Computed values

compound & symmetry & functional & result & experimental value \\
\hline
Cs3Mn2As2F13 & C2/m & r2SCAN+U & crystal density 4.49 g/cm^3; energy above the convex hull of competing phases 28 meV per atom & - \\
TaTlO$_3$ & P4mm & r²SCAN & crystal density 8.95 g/cm^3; cohesive energy per atom 6.12 eV/atom & - \\
MnLiP & P4/nmm & r²SCAN & crystal density 3.14 g/cm^3; cohesive energy per atom 3.50 eV/atom & density 3.05 g/cm³ (MnLiP type, measured density) \\
Y3Bi4O8Cl5 & P4mm & r2SCAN+rVV10 & crystal density 6.75 g/cm^3; cohesive energy per atom 5.02 eV/atom & - \\
wurtzite-derived BeCN$_2$ & - & r²SCAN & crystal density 3.32 g/cm^3; energy above the convex hull of competing phases 127 meV per atom; cohesive energy per atom 5.72 eV/atom & - \\
Al(OH)$_2$F·2H$_2$O & Imm2 & r2SCAN+rVV10 & crystal density 2.15 g/cm^3; energy above the convex hull of competing phases 15 meV per atom; cohesive energy per atom 4.21 eV/atom & - \\
NpCsO$_4$ & P4/mmm & r²SCAN & crystal density 6.31 g/cm^3; energy above the convex hull of competing phases 26 meV per atom; cohesive energy per atom 5.35 eV/atom & - \\
cubic double perovskite SFMO & - & r²SCAN & crystal density 5.72 g/cm^3; energy above the convex hull of competing phases -5 meV per atom; cohesive energy per atom 5.68 eV/atom; DOS at E$_F$ 0.16 per eV per atom & Sr2FeMoO6 (double perovskite, P4/mmm): density 5714 kg/m³ \\
NaScPb & F-43m & r²SCAN & crystal density 5.21 g/cm^3; energy above the convex hull of competing phases 207 meV per atom; cohesive energy per atom 2.86 eV/atom & - \\
Li3RhH4 & Cmcm & r²SCAN & crystal density 2.90 g/cm^3; energy above the convex hull of competing phases -18 meV per atom; cohesive energy per atom 2.91 eV/atom & - \\
KAuTe2 & P4/mbm & r2SCAN+rVV10 & crystal density 6.24 g/cm^3; energy above the convex hull of competing phases -15 meV per atom; cohesive energy per atom 3.02 eV/atom & - \\
TlCr5Se8 & C2/m & r²SCAN & crystal density 5.98 g/cm^3; energy above the convex hull of competing phases -8 meV per atom; cohesive energy per atom 3.66 eV/atom & - \\